| compound | space group | case | method | remark | result |
|---|---|---|---|---|---|
| ordered Ge0.25Si0.75 | Pmn21, no. 31 | - | PBEsol | - | formation energy per atom 0.01 eV/atom |
| ordered SnS0.75Se0.25 | Pm, no. 6 | two-dimensional structure, 2-layer | LDA | doubtful | ionization potential 4.50 eV |
| GaAlPSb(11-20) slab | R3m, no. 160 | 8.2 Å thick film | PBEsol | - | ionization potential 5.04 eV |
| Na4Pd3AuPb4 | C222, no. 21 | neutral sodium-site vacancy, 24-atom host supercell | r2SCAN | - | mean density of states in a window of roughly ±0.4 eV centred on E_F 0.368 states/eV per atom |
| MgTe | F-43m | (110) surface, 20.7 Å film | HSE06 | - | electron affinity χ 3.19 eV |
| In3AlAs3Bi | Amm2, no. 38 | bismuth-site selenium, site fraction 1/4 | PET-OMat-S (machine-learned potential) | - | energy of substitution -1.67 eV |
| PdPtTe2 | R3m | (11-20) surface, 8.0 Å film | PBEsol | - | mean density of states in a window of roughly ±0.2 eV centred on E_F 0.689 states/eV per atom |
| CrCo3S4Br4 | - | two-dimensional structure | PBE | - | mean density of states in a window of roughly ±0.4 eV centred on E_F 0.297 states/eV per atom; spin polarisation in the vicinity of the Fermi level 10.96 %; maximum site-projected spin moment 2.559 Bohr magnetons; enthalpy of mixing from the two-dimensional end members CrSBr and CoSBr of the same structure type 26.05 meV atom⁻¹ |